When CuPt-ordered GaAs0.5Sb0.5 in R3m is calculated with GGA-PBEsol, the energy of formation is -0.19 eV/atom. We ran GGA-PBEsol on tetragonal SbGaP2 in P-4m2 and found that its density of states within about 0.2 eV of the Fermi level is 0.462 states/eV per atom and its mean Fermi velocity is 5.234 10⁵ m/s. We ran GGA-PBEsol on monoclinic Ti4Nb2C3N3 in Pm ((001) in-plane biaxial strain of -0.8%) and found that its density of states within about 0.4 eV of the Fermi level is 0.335 states/eV per atom, its energy relative to the unstrained cell is 2.292 meV/atom and its mean in-plane stress, positive in tension is -4.463 GPa. We ran r2SCAN+D3(BJ) on trigonal ordered SnS0.5Se1.5 in P-3m1 (P-3m1 site ordering, fraction of unlike pairs = 25%) and found that its density is 5.511 g/cm³, its mean distance to the nearest neighbour is 2.670 Å, its lattice constant a is 3.785 Å and its lattice constant c is 24.60 Å.